Calculated properties

RPBE gives ZrN in Fm-3m (in shear on (110) along [1-10], other stresses relaxed) (remark: the same calculation in r2SCAN missed its lab check; in r2SCAN an instability sets in before the peak) an ideal shear strength (first maximum of the true stress) of 22.4 GPa.
PBEsol gives Cu₃Sn in Pmmn, no. 59 (D0a, b < c < a, (010)[001] shear, other stress components relaxed) (remark: the same calculation in r2SCAN missed its lab check) an ideal shear strength (first maximum of the true stress) of 4.86 GPa.
r2SCAN predicts that an ordered alloy with Si on 1 of 8 Ga sites in GaAs in F-43m (neutral Ga7SiAs8 cell of symmetry F-43m, in shear on (111) along [11-2], other stresses relaxed) (remark: not checked against measurements; another distortion may set in much earlier; earlier instabilities weren't tested) has an ideal shear strength (first maximum of the true stress) of 5.73 GPa, a γ_eng at τ_peak of 43.8 % and a solute-induced relative change in the ideal shear strength (ISS) of the host of -9.9 %.
HSE06 on r²SCAN geometries predicts that zinc(II) oxide in P6₃mc, no. 186 (wurtzite phase, sheared on the (0001) plane in the [11̄00] direction under 8 GPa constant confining pressure, remaining stresses relaxed, stress and strain measured from the hydrostatically compressed state) (remark: not checked against measurements) has a τ_ideal (est. at r2SCAN γ_peak) of 7.24 GPa.
r2SCAN gives IrO2 in P42/mnm (rutile-type structure, in shear on (010) along [001], other stresses relaxed) (remark: this method missed its lab check; another distortion may set in much earlier; run without spin, though a magnetic state lies lower at the highest stress; the crystal gives way abruptly) an ideal shear strength (first maximum of the true stress) of 39.6 GPa.
r2SCAN predicts that nickel trialuminide in Pnma, no. 62 (cementite structure with lattice parameters c < a < b, shear on the (010) plane in the [100] direction, remaining stresses relaxed to zero) (remark: this method missed its lab check) has an ideal shear strength (first maximum of the true stress) of 11.8 GPa and a theoretical strength as a fraction of the shear modulus (τth/μ) of 0.173.
PBEsol predicts that CoSi in P213 (B20 structure, in shear on (001) along [100], other stresses relaxed) (remark: the same calculation in r2SCAN missed its lab check) has an ideal shear strength (first maximum of the true stress) of 18.0 GPa.
RPBE gives ruthenium metal in Fm3̄m, no. 225 (shear plane (111), shear direction [1̄1̄2], remaining stresses zero) (remark: the same calculation in r2SCAN missed its lab check; in r2SCAN an instability sets in before the peak) an ideal shear strength (first maximum of the true stress) of 29.4 GPa.
optB88-vdW predicts that tin(IV) sulfide in P3̄m1, no. 164 (1T, (0001)[11̄00] shear, other stresses relaxed) (remark: the same calculation in r2SCAN+rVV10 missed its lab check; the indices depend on the axes' setting, which may be turned 180° about c from the usual one) has an ideal shear strength (first maximum of the true stress) of 0.42 GPa.
HSE06 on r²SCAN geometries predicts that CaO in Fm-3m (in shear on (111) along [11-2], other stresses relaxed) (remark: the same calculation in r2SCAN missed its lab check; in r2SCAN an instability sets in before the peak) has a τ_ideal (est. at r2SCAN γ_peak) of 21.2 GPa.
HSE06 on r²SCAN geometries gives boron arsenide in F4̄3m, no. 216 (shear plane (001), shear direction [110], remaining stresses zero) (remark: the same calculation in r2SCAN missed its lab check) a τ_ideal (est. at r2SCAN γ_peak) of 31.8 GPa.
RPBE gives trinickel aluminide in Pm3̄m, no. 221 (Cu₃Au-type, simple shear on the (111) plane in the [112̄] direction, other stress components relaxed) (remark: the same calculation in PBEsol missed its lab check; in PBEsol an instability sets in before the peak) an ideal shear strength (first maximum of the true stress) of 4.04 GPa.
HSE06 on r²SCAN geometries gives ordered B-for-In substitution (1 per 8 In sites) in indium(III) phosphide in F4̄3m, no. 216 (cell formula In₇BP₈, SG F4̄3m, charge 0, shear plane (111), shear direction [112̄], other σij = 0) (remark: not checked against measurements; earlier instabilities weren't tested) a τ_ideal (est. at r2SCAN γ_peak) of 4.72 GPa.